Computed values

r2SCAN+rVV10//rev-vdW-DF2 gives the splitting of surface-bound CH3CH(CH3)OH into surface-bound CH3CH(CH3)O and H on the iridium (111) surface already carrying 1.9 cyclopentadienyl ligands per square nanometer (1.61 nm² of surface per periodic cell) (remark: the same calculation in rev-vdW-DF2 missed its lab check on clean surfaces' barriers; the layer has a lower arrangement that the search missed; it binds differently on the clean surface; the clean surface's cell may differ in width) a ΔEa,app (covered − clean), with gas-phase reference states of 0.10 eV.